DFT results

Crystal; Space group; System; Method; Remark; Result
palladium silver gallium fluoride PdAg2GaF6; P-1, #2; (110) slab, 9.7 Å film; HSE06; doubtful: the cells may differ in a second way, such as a distortion that only some of them made, so their differences needn't come from the stated change; density of states within about 0.2 eV of the Fermi level 0.182 states/eV per atom
Ga2Al2PAs3; Cm, #8; gallium-site boron (site 1 of 3), 12.5% B; HSE06; -; "calculated widest gap near the Fermi level 1.857 eV; calculated gap between filled and empty levels 1.857 eV"
Ti6PtSn2 intermetallic; P-62m, #189; tin-site lead, 1 in 6; PBEsol; -; substitution energy 0.9 eV
zinc hafnium nitride ZnHfN2; I-42d, #122; (110) slab, 8.3 Å film; EV93; -; ionization potential 3.4 eV
W2PtAl3 intermetallic; R-3m, #166; -; r²SCAN; -; volume 15 Å³ per atom
YScO3; Pmn21; -; MACE-MPA-0 (machine-learned potential); -; energy of mixing from Sc2O3 and Y2O3 in the Pnma structure 34.81 meV/atom
In3Al2N3As2; Cm, #8; neutral interstitial fluorine atom, 30-atom cell, from the pure elements; PBEsol; -; defect formation energy -2.9 eV
yttrium tantalum niobium oxide Y2TaNbO8; P2, #3; -; PBEsol; -; "mean electronic relative permittivity 4.857; long-wavelength refractive index (mean over directions) 2.204"